Simulation summary

1. low-density amorphous InGaZnO4 (5.53 g/cm³), O atom (bonded to 1 In, 1 Ga and 1 Zn; 2.98 Å from the defect) at an O vacancy (charge +2; the missing O was bonded to 3 Ga and 1 Zn; nearest metals Ga at 2.1 Å, Zn at 2.3 Å, Ga at 2.4 Å, Ga at 2.4 Å and Ga at 3.1 Å): LAK on r2SCAN geometries (remark: such values missed their lab check; a learned potential made the glass) electric quadrupole coupling constant C_Q of the O-17 nucleus 5.34 MHz
2. Zn(NCO)(g) + e⁻ → Zn(g) + NCO⁻(g): r2SCAN-D4//ωB97X-D3(BJ) (remark: not checked against measurements) 0 K thermochemical limit for the reaction -1.31 eV